Relaxed structures from a DFT study of Mo substituting for Al at the coincidence interface of Al3Sc(111) with N-terminated WC-type TaN(0001)

They can include metastable forms and reference structures, such as a clean host or a free molecule. Learned potentials proposed many of the starting structures, and made any amorphous part.

A periodic cell (Al53MoN48Sc18Ta36), relaxed in r2SCAN with the first 36 atoms held:
156
Lattice="8.6688 5.0049 0 -8.6688 5.0049 0 -2.8896 1.6683 22.9648" pbc="T T T"
Ta -2.89 1.668 19.296
Ta -7.229 4.173 19.303
Ta -4.33 4.173 19.303
Ta -1.45 4.173 19.303
Ta 1.45 4.173 19.303
Ta -8.669 6.667 19.303
Ta -5.779 6.673 19.296
Ta -2.89 6.667 19.303
Ta 0 6.673 19.296
Ta 2.89 6.667 19.303
Ta -4.339 9.178 19.303
Ta -1.44 9.178 19.303
N -5.779 3.336 20.667
N -2.89 3.285 20.737
N 0 3.336 20.667
N -10.158 5.864 20.737
N -7.18 5.864 20.737
N -4.378 5.864 20.737
N -1.401 5.864 20.737
N 1.401 5.864 20.737
N 4.379 5.864 20.737
N -5.779 8.29 20.737
N -2.89 8.341 20.667
N 0 8.29 20.737
Al -4.363 2.518 21.874
Al -1.417 2.518 21.874
Al -5.779 4.972 21.874
Al 0 4.972 21.874
Al -7.252 7.523 21.874
Al -4.307 7.523 21.874
Al -1.473 7.523 21.874
Al 1.473 7.523 21.874
Al -2.89 9.977 21.874
Sc -8.669 5.004 22.115
Sc -2.89 5.004 22.115
Sc 2.89 5.004 22.115
Sc -2.893 1.675 1.322
Sc -5.784 6.674 1.319
Sc -0.009 6.668 1.322
Al -0.001 1.637 1.431
Al -4.321 4.187 1.431
Al -1.472 4.187 1.429
Al 1.47 4.186 1.432
Al 4.31 4.189 1.428
Al -2.896 6.649 1.428
Al 2.886 6.65 1.431
Al -1.428 9.19 1.431
Al 1.415 9.189 1.425
Al -4.327 2.509 3.771
Al -1.462 2.502 3.773
Al 1.455 2.496 3.758
Al -5.782 5.011 3.763
Sc -2.896 5.009 3.769
Al -0.009 5.02 3.774
Sc 2.892 5.014 3.774
Al 5.776 5.012 3.758
Al -4.341 7.506 3.762
Al -1.447 7.498 3.772
Al 1.436 7.506 3.757
Sc -0.007 10.003 3.775
Al -1.454 0.839 6.125
Sc 0.031 3.32 6.117
Al 2.893 3.339 6.138
Al -7.223 5.838 6.139
Al -4.346 5.846 6.126
Al 1.438 5.844 6.125
Al 4.346 5.868 6.119
Al -0.019 8.321 6.119
Al -2.853 3.384 6.22
Al -1.465 5.785 6.219
Sc 2.874 8.349 6.156
Sc -2.902 8.356 6.155
Al -0.029 1.746 8.531
Al 4.353 4.147 8.516
Al -7.189 4.171 8.518
Al -4.242 4.183 8.487
Mo -1.403 4.152 8.54
Al 1.367 4.162 8.527
Al -2.851 6.593 8.489
Sc 5.758 6.65 8.506
Sc -5.777 6.677 8.506
Sc 0.014 6.706 8.507
Al 2.89 6.698 8.518
Al -1.464 9.166 8.514
Sc -2.88 4.999 10.772
Sc 2.894 5.01 10.793
Sc -0.001 10.004 10.792
Al -4.285 2.484 10.924
Al 1.504 2.468 10.932
Al -1.474 2.563 10.851
Al -5.764 5.043 10.919
Al -0.069 5.004 10.851
Al 5.787 5.081 10.928
Al -4.359 7.478 10.919
Al -1.402 7.475 10.925
Al 1.384 7.465 10.927
N 0.023 3.325 12.022
N -2.888 8.347 12.006
N 2.886 8.339 12.007
N -2.896 3.3 12.106
N 1.406 5.846 12.095
N -10.138 5.87 12.096
N -7.189 5.851 12.111
N -4.368 5.86 12.123
N -1.416 5.865 12.106
N 4.365 5.851 12.115
N -5.772 8.307 12.111
N 0.005 8.311 12.117
Ta -2.886 1.669 13.516
Ta -7.224 4.171 13.503
Ta -4.332 4.172 13.5
Ta -1.444 4.171 13.491
Ta 1.448 4.171 13.496
Ta -8.667 6.671 13.496
Ta -5.777 6.673 13.523
Ta -2.889 6.671 13.5
Ta 0.002 6.671 13.516
Ta 2.89 6.669 13.496
Ta -4.334 9.176 13.503
Ta -1.441 9.178 13.496
N 0.002 3.336 14.947
N -5.778 3.335 14.952
N -2.888 3.341 14.955
N -10.108 5.836 14.957
N -7.228 5.836 14.961
N -4.329 5.836 14.959
N -1.448 5.836 14.955
N 1.45 5.835 14.957
N 4.331 5.836 14.959
N -5.778 8.347 14.962
N -2.888 8.342 14.952
N 0.001 8.346 14.959
Ta -2.889 1.668 16.404
Ta -7.223 4.17 16.402
Ta -4.334 4.17 16.401
Ta -1.444 4.17 16.399
Ta 1.445 4.17 16.4
Ta -8.668 6.673 16.4
Ta -5.779 6.673 16.407
Ta -2.889 6.673 16.401
Ta 0.001 6.672 16.404
Ta 2.89 6.673 16.401
Ta -4.333 9.175 16.402
Ta -1.444 9.175 16.401
N -5.779 3.336 17.846
N 0 3.336 17.845
N -2.889 8.341 17.846
N -2.889 3.339 17.85
N -10.111 5.837 17.85
N -7.227 5.837 17.851
N -4.331 5.837 17.851
N -1.447 5.837 17.85
N 1.448 5.837 17.85
N 4.332 5.837 17.85
N -5.779 8.345 17.851
N 0 8.344 17.851

A periodic cell (Al53MoN48Sc18Ta36), relaxed in r2SCAN with the first 36 atoms held:
156
Lattice="8.6688 5.0049 0 -8.6688 5.0049 0 -2.8896 1.6683 22.9648" pbc="T T T"
Ta -2.89 1.668 19.296
Ta -7.229 4.173 19.303
Ta -4.33 4.173 19.303
Ta -1.45 4.173 19.303
Ta 1.45 4.173 19.303
Ta -8.669 6.667 19.303
Ta -5.779 6.673 19.296
Ta -2.89 6.667 19.303
Ta 0 6.673 19.296
Ta 2.89 6.667 19.303
Ta -4.339 9.178 19.303
Ta -1.44 9.178 19.303
N -5.779 3.336 20.667
N -2.89 3.285 20.737
N 0 3.336 20.667
N -10.158 5.864 20.737
N -7.18 5.864 20.737
N -4.378 5.864 20.737
N -1.401 5.864 20.737
N 1.401 5.864 20.737
N 4.379 5.864 20.737
N -5.779 8.29 20.737
N -2.89 8.341 20.667
N 0 8.29 20.737
Al -4.363 2.518 21.874
Al -1.417 2.518 21.874
Al -5.779 4.972 21.874
Al 0 4.972 21.874
Al -7.252 7.523 21.874
Al -4.307 7.523 21.874
Al -1.473 7.523 21.874
Al 1.473 7.523 21.874
Al -2.89 9.977 21.874
Sc -8.669 5.004 22.115
Sc -2.89 5.004 22.115
Sc 2.89 5.004 22.115
Sc -5.796 6.681 1.315
Sc -0.016 6.68 1.315
Sc 5.763 6.68 1.315
Al -0.016 1.646 1.428
Al -4.331 4.19 1.431
Al -1.49 4.197 1.415
Al 1.452 4.194 1.43
Al 4.295 4.196 1.42
Al -2.904 6.655 1.427
Al 2.875 6.657 1.431
Al -1.439 9.196 1.432
Al 1.404 9.197 1.423
Al -1.477 2.507 3.747
Al -0.021 5.03 3.749
Al 1.433 2.508 3.756
Sc -8.69 5.016 3.764
Al -5.801 5.019 3.757
Sc -2.912 5.017 3.763
Sc 2.869 5.014 3.764
Al 5.76 5.024 3.76
Al -4.358 7.517 3.756
Al -1.454 7.515 3.761
Al 1.42 7.514 3.756
Al 4.322 7.511 3.76
Al -1.471 0.859 6.117
Al -2.921 3.346 6.117
Sc -0.046 3.363 6.111
Al 2.853 3.354 6.124
Al 1.409 5.848 6.117
Al -7.26 5.86 6.125
Al -4.369 5.858 6.114
Al -1.47 5.859 6.117
Al 4.317 5.852 6.116
Al -0.022 8.348 6.116
Sc 2.865 8.343 6.155
Sc -2.904 8.361 6.154
Al -0.003 1.745 8.529
Al 1.376 4.134 8.531
Al -4.365 4.169 8.518
Al -1.442 4.168 8.512
Al 4.357 4.162 8.502
Sc -5.785 6.676 8.458
Al -2.905 6.7 8.518
Sc -0.03 6.71 8.476
Al 2.852 6.666 8.502
Sc 5.732 6.68 8.475
Al -1.455 9.211 8.499
Al 1.462 9.159 8.502
Mo 1.456 2.497 10.688
Sc -2.868 4.993 10.782
Sc 2.859 4.968 10.766
Sc -8.652 5.051 10.766
Al -1.404 2.489 10.895
Al 0.032 4.978 10.896
Al -5.793 5.088 10.929
Al 5.777 5.06 10.933
Al -4.413 7.479 10.927
Al -1.389 7.484 10.94
Al 1.396 7.481 10.932
Al 4.381 7.474 10.939
N -2.881 8.341 11.997
N 2.894 8.336 11.997
N -2.888 3.298 12.106
N -0.048 3.365 12.097
N -10.138 5.86 12.107
N -4.367 5.858 12.099
N -1.409 5.857 12.105
N 1.415 5.851 12.108
N 4.372 5.856 12.109
N 0.005 8.302 12.11
N -7.188 5.812 12.153
N -5.737 8.324 12.153
Ta -2.885 1.669 13.521
Ta -4.331 4.17 13.498
Ta -1.454 4.177 13.507
Ta 1.45 4.165 13.494
Ta -8.661 6.672 13.494
Ta -5.776 6.672 13.523
Ta -2.886 6.671 13.497
Ta 0.002 6.669 13.522
Ta 2.894 6.666 13.501
Ta -4.324 9.18 13.503
Ta -1.436 9.175 13.501
Ta 1.447 9.165 13.504
N -2.891 3.341 14.966
N 0.001 3.336 14.954
N -10.105 5.836 14.961
N -7.224 5.831 14.962
N -4.328 5.836 14.963
N -1.449 5.838 14.966
N 1.452 5.833 14.961
N 4.335 5.836 14.963
N -5.772 8.346 14.962
N -2.884 8.341 14.957
N 0.003 8.343 14.964
N 2.893 8.337 14.958
Ta -2.887 1.668 16.407
Ta -4.334 4.17 16.402
Ta -1.444 4.17 16.404
Ta 1.447 4.169 16.4
Ta -8.666 6.672 16.4
Ta -5.777 6.672 16.406
Ta -2.888 6.673 16.402
Ta 0.002 6.671 16.407
Ta 2.892 6.671 16.402
Ta -4.331 9.175 16.403
Ta -1.442 9.175 16.402
Ta 1.447 9.173 16.403
N 0.001 3.336 17.847
N -2.888 8.341 17.848
N 2.891 8.34 17.848
N -2.889 3.339 17.853
N -10.11 5.837 17.853
N -7.226 5.837 17.853
N -4.331 5.837 17.853
N -1.447 5.837 17.853
N 1.449 5.836 17.853
N 4.333 5.837 17.853
N -5.778 8.344 17.852
N 0.001 8.343 17.853

A periodic cell (Al53MoN48Sc18Ta36), relaxed in r2SCAN with the first 36 atoms held:
156
Lattice="8.6688 5.0049 0 -8.6688 5.0049 0 -2.8896 1.6683 22.9648" pbc="T T T"
Ta -2.89 1.668 19.296
Ta -7.229 4.173 19.303
Ta -4.33 4.173 19.303
Ta -1.45 4.173 19.303
Ta 1.45 4.173 19.303
Ta -8.669 6.667 19.303
Ta -5.779 6.673 19.296
Ta -2.89 6.667 19.303
Ta 0 6.673 19.296
Ta 2.89 6.667 19.303
Ta -4.339 9.178 19.303
Ta -1.44 9.178 19.303
N -5.779 3.336 20.667
N -2.89 3.285 20.737
N 0 3.336 20.667
N -10.158 5.864 20.737
N -7.18 5.864 20.737
N -4.378 5.864 20.737
N -1.401 5.864 20.737
N 1.401 5.864 20.737
N 4.379 5.864 20.737
N -5.779 8.29 20.737
N -2.89 8.341 20.667
N 0 8.29 20.737
Al -4.363 2.518 21.874
Al -1.417 2.518 21.874
Al -5.779 4.972 21.874
Al 0 4.972 21.874
Al -7.252 7.523 21.874
Al -4.307 7.523 21.874
Al -1.473 7.523 21.874
Al 1.473 7.523 21.874
Al -2.89 9.977 21.874
Sc -8.669 5.004 22.115
Sc -2.89 5.004 22.115
Sc 2.89 5.004 22.115
Sc -2.894 1.67 1.322
Sc -5.784 6.675 1.325
Sc -0.005 6.676 1.321
Al -0.006 1.644 1.437
Al -4.317 4.184 1.438
Al -1.476 4.19 1.431
Al 1.461 4.189 1.437
Al 4.309 4.189 1.435
Al 2.886 6.647 1.435
Al -2.892 6.652 1.438
Al -1.426 9.192 1.437
Al 1.417 9.19 1.435
Al -1.462 2.503 3.764
Al 1.448 2.5 3.774
Sc -8.665 5.014 3.784
Al -5.785 5.017 3.776
Sc -2.906 5.014 3.785
Al -0.011 5.021 3.766
Sc 2.882 4.997 3.785
Al 5.775 5.014 3.768
Al -4.349 7.505 3.778
Al -1.441 7.51 3.773
Al 1.435 7.506 3.767
Al 4.334 7.502 3.772
Al -1.448 0.835 6.138
Al -2.899 3.345 6.141
Sc -0.022 3.352 6.147
Al -1.456 5.843 6.14
Al 1.44 5.842 6.137
Al 4.323 5.836 6.14
Al -0.004 8.353 6.143
Al 2.883 3.322 6.16
Al -7.213 5.853 6.159
Al -4.36 5.854 6.167
Sc -2.886 8.349 6.175
Sc 2.886 8.336 6.173
Mo -5.771 6.666 8.341
Al 0.044 1.654 8.48
Al 1.478 4.141 8.484
Al 4.313 4.095 8.543
Al -7.172 4.228 8.541
Al -4.385 4.22 8.541
Al -1.429 4.162 8.529
Al -2.96 6.691 8.538
Sc -0.008 6.687 8.486
Al 2.884 6.7 8.517
Sc 5.765 6.671 8.484
Al -1.469 9.169 8.517
Sc -2.876 4.998 10.766
Sc 2.914 5.064 10.774
Sc -0.039 9.961 10.773
Al -4.297 2.511 10.915
Al -1.5 2.467 10.909
Sc 1.461 2.494 10.85
Al -5.761 4.991 10.867
Al 5.765 5.034 10.914
Al 0.005 5.072 10.908
Al -4.312 7.501 10.867
Al -1.431 7.474 10.916
Al 1.41 7.506 10.915
N -2.875 8.345 12.043
N 2.894 8.328 12.041
N -2.895 3.299 12.115
N -0.063 3.374 12.056
N -7.183 5.79 12.093
N -4.369 5.86 12.063
N -1.414 5.864 12.116
N 1.416 5.868 12.117
N 4.377 5.868 12.12
N -5.715 8.332 12.093
N -0.003 8.292 12.121
N -1.484 10.856 12.116
Ta -2.887 1.669 13.526
Ta -4.333 4.173 13.495
Ta -1.452 4.176 13.5
Ta 1.45 4.169 13.482
Ta -8.665 6.67 13.482
Ta -5.779 6.673 13.488
Ta -2.891 6.671 13.495
Ta 0.001 6.671 13.526
Ta 2.892 6.668 13.507
Ta -4.328 9.179 13.497
Ta -1.439 9.177 13.507
Ta 1.445 9.169 13.497
N 0.003 3.335 14.946
N -7.225 5.838 14.95
N -5.779 8.344 14.95
N -5.776 3.335 14.955
N -2.891 3.342 14.961
N -10.106 5.837 14.96
N -4.332 5.838 14.95
N -1.45 5.838 14.962
N 1.451 5.834 14.96
N 4.332 5.838 14.964
N -2.887 8.34 14.955
N 0 8.345 14.964
Ta -2.889 1.668 16.407
Ta -7.223 4.171 16.4
Ta -4.335 4.171 16.4
Ta -1.444 4.17 16.401
Ta 1.446 4.169 16.396
Ta -8.667 6.673 16.396
Ta -5.779 6.673 16.397
Ta -2.89 6.673 16.4
Ta 0 6.672 16.408
Ta 2.89 6.673 16.403
Ta -4.334 9.174 16.4
Ta -1.444 9.175 16.404
N -5.779 3.337 17.846
N 0.001 3.336 17.845
N -7.226 5.838 17.849
N -4.333 5.838 17.849
N -5.779 8.343 17.848
N -2.89 8.341 17.846
N -2.89 3.34 17.851
N -10.109 5.838 17.851
N -1.448 5.837 17.852
N 1.448 5.835 17.851
N 4.332 5.837 17.852
N 0.001 8.345 17.852

A slab (Al53MoN48Sc18Ta36), relaxed in r2SCAN with the first 36 atoms held:
156
Lattice="8.6688 5.0049 0 -8.6688 5.0049 0 0 0 34.59" pbc="T T F"
Ta 0 1.662 13.432
Ta -7.229 4.173 13.432
Ta -4.33 4.173 13.432
Ta -1.45 4.173 13.432
Ta 1.45 4.173 13.432
Ta 4.33 4.173 13.432
Ta 7.229 4.173 13.432
Ta -5.779 6.672 13.426
Ta -2.89 6.667 13.432
Ta 0 6.672 13.426
Ta 2.89 6.667 13.432
Ta 5.779 6.672 13.426
N -5.779 3.336 14.796
N 0 3.336 14.796
N 5.779 3.336 14.796
N -1.489 0.859 14.867
N 1.489 0.859 14.867
N -2.89 3.285 14.867
N 2.89 3.285 14.867
N -4.378 5.864 14.867
N -1.401 5.864 14.867
N 1.401 5.864 14.867
N 4.379 5.864 14.867
N 0 8.29 14.867
Al -4.363 2.518 16.003
Al -1.417 2.518 16.003
Al 1.417 2.518 16.003
Al 4.362 2.518 16.003
Al -5.779 4.972 16.003
Al 0 4.972 16.003
Al 5.779 4.972 16.003
Al -1.473 7.523 16.003
Al 1.473 7.523 16.003
Sc 0 -0.001 16.244
Sc -2.89 5.004 16.244
Sc 2.89 5.004 16.244
N -1.448 0.842 6.502
N 1.442 0.842 6.502
N -5.783 3.344 6.502
N -2.893 3.344 6.502
N -0.004 3.344 6.502
N 2.886 3.344 6.502
N 5.776 3.344 6.502
N -4.338 5.846 6.502
N -1.448 5.846 6.502
N 1.441 5.847 6.502
N 4.331 5.846 6.502
N -0.004 8.349 6.502
Ta 0.001 1.667 7.56
Ta -7.223 4.169 7.56
Ta -4.333 4.169 7.56
Ta -1.444 4.169 7.56
Ta 1.446 4.169 7.56
Ta 4.335 4.169 7.56
Ta -5.778 6.672 7.561
Ta -2.889 6.672 7.56
Ta 0.001 6.672 7.561
Ta 2.891 6.672 7.56
Ta 5.78 6.672 7.561
Ta -1.444 9.174 7.56
N -2.889 3.334 9.137
N 0.001 3.334 9.136
N 2.891 3.334 9.137
N -7.223 5.837 9.137
N -4.333 5.837 9.137
N -1.444 5.837 9.137
N 1.446 5.837 9.137
N 4.335 5.837 9.137
N 7.225 5.837 9.137
N -2.889 8.339 9.136
N 0.001 8.339 9.137
N 2.891 8.339 9.136
Ta -2.89 1.667 10.536
Ta 0 1.668 10.536
Ta 2.89 1.667 10.536
Ta -7.224 4.17 10.536
Ta -4.334 4.17 10.536
Ta -1.445 4.17 10.536
Ta 1.445 4.17 10.536
Ta 4.335 4.17 10.536
Ta 7.224 4.17 10.536
Ta -2.889 6.673 10.536
Ta 0 6.672 10.536
Ta 2.89 6.673 10.536
N -1.442 0.832 11.996
N -5.779 3.336 11.991
N -2.889 3.338 11.997
N 0 3.336 11.991
N 2.89 3.338 11.997
N -7.226 5.837 11.997
N -4.332 5.837 11.996
N -1.447 5.837 11.997
N 1.448 5.837 11.997
N 4.332 5.837 11.996
N -2.889 8.341 11.991
N 0 8.343 11.997
Sc -5.776 3.339 18.419
Sc 0.003 3.336 18.414
Sc -2.891 8.335 18.419
Al -1.468 0.847 18.529
Al 1.472 0.852 18.521
Al -2.887 3.3 18.525
Al 2.889 3.3 18.52
Al -4.356 5.851 18.53
Al -1.415 5.853 18.528
Al 1.423 5.854 18.529
Al 4.363 5.854 18.525
Al 0 8.307 18.523
Al -0.001 1.676 20.861
Sc 2.884 1.671 20.862
Al -7.212 4.174 20.862
Al -4.347 4.169 20.876
Al -1.437 4.166 20.859
Al 1.439 4.168 20.859
Al 4.337 4.157 20.86
Al -2.895 6.684 20.877
Sc 0.008 6.68 20.868
Al 2.893 6.679 20.854
Sc 5.776 6.662 20.869
Al -1.448 9.17 20.854
Sc -0.002 0 23.224
Al -1.436 2.498 23.235
Al 1.441 2.503 23.222
Sc -2.877 4.997 23.24
Al 0.01 4.999 23.236
Sc 2.891 5.008 23.223
Al 5.774 4.974 23.221
Al -1.435 7.505 23.228
Al 1.472 7.527 23.219
Al 4.34 7.5 23.225
Al -5.748 5.047 23.31
Al -4.355 7.458 23.31
Al -1.385 0.816 25.616
Sc 0.018 3.327 25.562
Al 2.929 3.272 25.604
Al -2.896 3.416 25.641
Al -7.146 5.841 25.603
Mo -4.327 5.835 25.635
Al -1.517 5.807 25.64
Al 1.492 5.795 25.615
Al 4.322 5.811 25.627
Sc -2.861 8.345 25.586
Sc 2.9 8.318 25.585
Al 0.019 8.367 25.624
Sc 5.823 6.636 27.903
Sc 0.053 6.654 27.901
Al 0.019 1.596 28.02
Al -4.236 4.162 27.961
Al -1.411 4.15 28.047
Al 1.521 4.19 28.016
Sc -5.738 6.649 27.954
Al -2.828 6.59 27.957
Al 4.326 4.196 28.109
Al 2.946 6.645 28.079
Al -1.396 9.138 28.082
Al 1.419 9.173 28.112

A slab (Al53MoN48Sc18Ta36), relaxed in r2SCAN with the first 36 atoms held:
156
Lattice="8.6688 5.0049 0 -8.6688 5.0049 0 0 0 34.59" pbc="T T F"
Ta 0 1.662 13.432
Ta -7.229 4.173 13.432
Ta -4.33 4.173 13.432
Ta -1.45 4.173 13.432
Ta 1.45 4.173 13.432
Ta 4.33 4.173 13.432
Ta 7.229 4.173 13.432
Ta -5.779 6.672 13.426
Ta -2.89 6.667 13.432
Ta 0 6.672 13.426
Ta 2.89 6.667 13.432
Ta 5.779 6.672 13.426
N -5.779 3.336 14.796
N 0 3.336 14.796
N 5.779 3.336 14.796
N -1.489 0.859 14.867
N 1.489 0.859 14.867
N -2.89 3.285 14.867
N 2.89 3.285 14.867
N -4.378 5.864 14.867
N -1.401 5.864 14.867
N 1.401 5.864 14.867
N 4.379 5.864 14.867
N 0 8.29 14.867
Al -4.363 2.518 16.003
Al -1.417 2.518 16.003
Al 1.417 2.518 16.003
Al 4.362 2.518 16.003
Al -5.779 4.972 16.003
Al 0 4.972 16.003
Al 5.779 4.972 16.003
Al -1.473 7.523 16.003
Al 1.473 7.523 16.003
Sc 0 -0.001 16.244
Sc -2.89 5.004 16.244
Sc 2.89 5.004 16.244
N -1.448 0.841 6.5
N 1.442 0.841 6.5
N -5.783 3.343 6.499
N -2.893 3.343 6.5
N -0.003 3.343 6.499
N 2.886 3.343 6.5
N 5.776 3.343 6.499
N -4.338 5.846 6.499
N -1.448 5.846 6.5
N 1.441 5.846 6.5
N 4.331 5.846 6.499
N -0.003 8.348 6.5
Ta 0.001 1.667 7.557
Ta -4.333 4.169 7.557
Ta -1.444 4.169 7.557
Ta 1.446 4.169 7.557
Ta 4.336 4.169 7.557
Ta -5.778 6.671 7.558
Ta -2.889 6.671 7.557
Ta 0.001 6.672 7.558
Ta 2.891 6.671 7.557
Ta 5.78 6.671 7.558
Ta -1.444 9.174 7.557
Ta 1.446 9.174 7.557
N -2.889 3.334 9.135
N 0.001 3.334 9.134
N 2.891 3.334 9.135
N -7.223 5.837 9.135
N -4.333 5.837 9.135
N -1.444 5.837 9.135
N 1.446 5.836 9.135
N 4.335 5.837 9.135
N 7.225 5.837 9.135
N -2.888 8.339 9.134
N 0.001 8.339 9.135
N 2.891 8.339 9.134
Ta -2.89 1.667 10.534
Ta 0 1.668 10.534
Ta 2.89 1.667 10.534
Ta -7.224 4.17 10.534
Ta -4.334 4.17 10.534
Ta -1.445 4.17 10.534
Ta 1.445 4.17 10.534
Ta 4.335 4.17 10.534
Ta 7.224 4.17 10.534
Ta -2.889 6.673 10.534
Ta 0 6.672 10.534
Ta 2.89 6.673 10.534
N -1.442 0.832 11.995
N -5.779 3.336 11.99
N -2.89 3.338 11.995
N 0 3.336 11.99
N 2.89 3.338 11.996
N 5.779 3.336 11.99
N -7.226 5.837 11.995
N -4.332 5.837 11.995
N -1.447 5.837 11.995
N 1.448 5.837 11.995
N 4.332 5.837 11.995
N 0 8.343 11.995
Sc 0.001 3.335 18.421
Sc 5.778 3.338 18.416
Sc 2.886 8.341 18.417
Al 1.468 0.85 18.526
Al -1.472 0.851 18.526
Al -2.892 3.305 18.525
Al 2.888 3.304 18.523
Al -4.359 5.854 18.527
Al -1.422 5.854 18.528
Al 1.417 5.855 18.526
Al 4.355 5.855 18.529
Al -0.003 8.311 18.527
Sc -2.893 1.671 20.87
Al -0.003 1.675 20.863
Sc 2.886 1.67 20.863
Al -7.219 4.17 20.861
Al -4.343 4.17 20.855
Al -1.441 4.168 20.859
Al 1.438 4.169 20.862
Al 4.338 4.167 20.86
Al 7.217 4.169 20.863
Al -2.891 6.683 20.857
Sc -0.003 6.674 20.872
Al 2.889 6.681 20.865
Al -4.335 2.509 23.236
Al -1.454 2.505 23.238
Al 1.435 2.509 23.225
Al 4.336 2.51 23.232
Al -5.784 5 23.232
Sc -2.898 5.011 23.221
Al -0.006 5.014 23.241
Sc 2.895 5.015 23.234
Al 5.78 4.996 23.236
Al -1.45 7.505 23.238
Al 1.452 7.51 23.234
Sc -0.005 10.001 23.236
Sc -5.774 3.345 25.58
Sc 0 3.337 25.579
Al 2.906 3.377 25.634
Al -7.25 5.807 25.635
Al -4.319 5.831 25.604
Al 1.49 5.829 25.622
Al 4.338 5.845 25.63
Al 7.255 5.806 25.623
Sc -2.893 8.335 25.581
Al -0.004 8.341 25.631
Al -2.853 3.395 25.676
Al -1.475 5.779 25.677
Mo -1.375 4.131 27.901
Sc -5.751 6.656 27.906
Sc -2.849 1.684 27.954
Al -4.183 4.198 28.006
Al -2.837 6.535 28.01
Sc 0.01 6.632 27.955
Al 0.009 1.685 28.054
Al -7.244 4.204 28.067
Al 1.438 4.156 28.054
Al 4.296 4.172 28.067
Al 2.921 6.647 28.061
Al -1.407 9.162 28.062
